Calculated properties

Li4La3Ge4 [Immm, #71], r2SCAN structure, axes a < b < c by HSE06 + Boltzmann transport with a constant mean free path (remark: not checked against measurements) -> transverse orbital magnetoresistance Δρ/ρ (averaged over three axes, with field times mean free path at 100 T nm) 2.9 %, transverse orbital magnetoresistance Δρ/ρ (averaged over three axes, with field times mean free path at 1000 T nm) 58 %, longitudinal orbital magnetoresistance Δρ/ρ (averaged over three axes, with field times mean free path at 100 T nm) 1.1 %, longitudinal orbital magnetoresistance Δρ/ρ (averaged over three axes, with field times mean free path at 1000 T nm) 17 %
LiAuSn [P63/mmc, #194], r2SCAN structure by PBEsol + Boltzmann transport with a constant mean free path (remark: not checked against measurements) -> transverse orbital magnetoresistance Δρ/ρ (averaged over three axes, with field times mean free path at 100 T nm) 2.3 %, transverse orbital magnetoresistance Δρ/ρ (averaged over three axes, with field times mean free path at 1000 T nm) 51 %, longitudinal orbital magnetoresistance Δρ/ρ (averaged over three axes, with field times mean free path at 100 T nm) 1.0 %, longitudinal orbital magnetoresistance Δρ/ρ (averaged over three axes, with field times mean free path at 1000 T nm) 16 %
LaAuBi2 [P4/nmm, #129], r2SCAN structure by PBEsol + Boltzmann transport with a constant mean free path (remark: not checked against measurements; without dispersion, so weakly bound layers or chains may lie too far apart) -> transverse orbital magnetoresistance Δρ/ρ (averaged over three axes, with field times mean free path at 100 T nm) 3.6 %, transverse orbital magnetoresistance Δρ/ρ (averaged over three axes, with field times mean free path at 1000 T nm) 93 %, longitudinal orbital magnetoresistance Δρ/ρ (averaged over three axes, with field times mean free path at 100 T nm) 1.7 %, longitudinal orbital magnetoresistance Δρ/ρ (averaged over three axes, with field times mean free path at 1000 T nm) 26 %
α-Al3Y, r2SCAN structure by LAK + Boltzmann transport with a constant mean free path (remark: not checked against measurements) -> transverse orbital magnetoresistance Δρ/ρ (averaged over three axes, with field times mean free path at 100 T nm) 2.6 %, transverse orbital magnetoresistance Δρ/ρ (averaged over three axes, with field times mean free path at 1000 T nm) 58 %, longitudinal orbital magnetoresistance Δρ/ρ (averaged over three axes, with field times mean free path at 100 T nm) 1.4 %, longitudinal orbital magnetoresistance Δρ/ρ (averaged over three axes, with field times mean free path at 1000 T nm) 31 %